{"formula": "BiMnZr4", "sg": "#62", "xc": "r2SCAN meta-GGA", "mean Bader basin volume (Zr) [Å³]": 19.0, "mean Bader basin volume (Mn) [Å³]": 23.7, "mean Bader basin volume (Bi) [Å³]": 32.7}
{"formula": "As3LaZn3", "sg": "#176", "xc": "r2SCAN+rVV10", "mean Bader basin volume (La) [Å³]": 21.9, "mean Bader basin volume (Zn) [Å³]": 16.6, "mean Bader basin volume (As) [Å³]": 29.1}
{"formula": "AgCl6Mn2Na", "sg": "#146", "xc": "r2SCAN+U", "mean Bader basin volume (Na) [Å³]": 9.3, "mean Bader basin volume (Ag) [Å³]": 20.9, "mean Bader basin volume (Mn) [Å³]": 11.5, "mean Bader basin volume (Cl) [Å³]": 28.9}
{"formula": "S3Sr2Y", "sg": "#70", "xc": "r2SCAN+rVV10", "mean Bader basin volume (Sr) [Å³]": 18.4, "mean Bader basin volume (Y) [Å³]": 15.6, "mean Bader basin volume (S) [Å³]": 31.6}
{"formula": "AgPdV3", "sg": "#107", "xc": "r2SCAN meta-GGA", "mean Bader basin volume (V) [Å³]": 12.4, "mean Bader basin volume (Pd) [Å³]": 17.9, "mean Bader basin volume (Ag) [Å³]": 18.0}
{"formula": "Rh3Y", "sg": "#194", "xc": "r2SCAN meta-GGA", "mean Bader basin volume (Y) [Å³]": 14.6, "mean Bader basin volume (Rh) [Å³]": 17.9}
{"formula": "InK6Sb3", "sg": "#1", "xc": "r2SCAN+rVV10", "mean Bader basin volume (K) [Å³]": 26.0, "mean Bader basin volume (In) [Å³]": 35.0, "mean Bader basin volume (Sb) [Å³]": 67.9}
{"formula": "B2Ni5O10Zr", "sg": "#26", "xc": "r2SCAN+U", "mean Bader basin volume (Ni) [Å³]": 8.9, "mean Bader basin volume (Zr) [Å³]": 9.7, "mean Bader basin volume (B) [Å³]": 1.6, "mean Bader basin volume (O) [Å³]": 12.1}
{"formula": "H7Rb3Ru", "sg": "#42", "xc": "r2SCAN meta-GGA", "mean Bader basin volume (Rb) [Å³]": 27.7, "mean Bader basin volume (Ru) [Å³]": 17.5, "mean Bader basin volume (H) [Å³]": 9.9}
{"formula": "CoCl3F4", "sg": "P-1", "xc": "r2SCAN+U+rVV10", "mean Bader basin volume (Co) [Å³]": 7.3, "mean Bader basin volume (Cl) [Å³]": 23.2, "mean Bader basin volume (F) [Å³]": 14.4}
{"formula": "MgScTiZr", "sg": "#99", "xc": "r2SCAN meta-GGA", "mean Bader basin volume (Sc) [Å³]": 16.6, "mean Bader basin volume (Mg) [Å³]": 18.3, "mean Bader basin volume (Zr) [Å³]": 30.3, "mean Bader basin volume (Ti) [Å³]": 22.4}
{"formula": "AgNbO6U", "sg": "#163", "xc": "r2SCAN meta-GGA", "mean Bader basin volume (Ag) [Å³]": 18.9, "mean Bader basin volume (U) [Å³]": 14.7, "mean Bader basin volume (Nb) [Å³]": 9.3, "mean Bader basin volume (O) [Å³]": 14.3}